Calculated properties

[DFT-PBEsol] ZrB2 (P6/mmm), AlB2-type structure, in shear on (11-22) along [-1-123], other stresses relaxed (remark: not checked against measurements): engineering shear strain at peak shear stress = 35 %